We ran PBEsol on Au/Pt(111) (single adatom, 3% biaxial tensile strain) and found that its distance to the closest Pt atom at the transition state for the easiest surface hop is 2.58 angstrom, its vertical distance above the clean surface's outermost atom at the saddle of the minimum-barrier hop is 1.99 angstrom, its Bader charge in the transition state (TS) of the easiest hop is -0.01 e and its magnitude of the adatom's Hirshfeld magnetic moment (spin only) at the easiest hop's transition state is 0.00 μB.